Compound & Symmetry & System & Theory & Result \\
\hline
delafossite AgFeO2 & R-3m & - & r2SCAN+U and HSE06 & frequency ω of the strongest infrared-active mode 329 cm^-1; integrated intensity of the strongest infrared absorption band 2055 km/mol; total intensity of the IR-active modes 2846 km/mol; maximum polar-mode LO frequency ω$_{LO}$ 651 cm^-1 \\
johannsenite (MnCaSi$_{2}$O$_{6}$) & - & - & r2SCAN+U & rms vibrational amplitude of Ca in the a direction at 298 K 0.109 angstrom; root-mean-square displacement of calcium atoms along b at 298 K 0.081 angstrom; Ca c-axis RMS displacement at 298 K 0.090 angstrom; rms vibrational amplitude of Mn in the a direction at 298 K 0.080 angstrom; root-mean-square displacement of manganese atoms along b at 298 K 0.077 angstrom; Mn c-axis RMS displacement at 298 K 0.075 angstrom \\
orthorhombic TaGaO$_{4}$ & Cmmm, #65 & - & DFT-r2SCAN & rms vibrational amplitude of Ga in the a direction at 298 K 0.061 angstrom; root-mean-square displacement of gallium atoms along b at 298 K 0.077 angstrom; Ga c-axis RMS displacement at 298 K 0.055 angstrom; rms vibrational amplitude of Ta in the a direction at 298 K 0.051 angstrom; root-mean-square displacement of tantalum atoms along b at 298 K 0.090 angstrom; Ta c-axis RMS displacement at 298 K 0.056 angstrom \\
tetragonal HgAg$_{2}$SiTe$_{4}$ & I$\bar{4}$2m, #121 & p-type carriers & HSE06 with spin–orbit coupling & Seebeck coefficient α for a doping density of 1e+18/cm³ at 900 K -43 uV/K; Seebeck coefficient α for a doping density of 1e+19/cm³ at 900 K 383 uV/K; Seebeck coefficient α for a doping density of 1e+20/cm³ at 900 K 236 uV/K; Seebeck coefficient α for a doping density of 1e+21/cm³ at 900 K 107 uV/K \\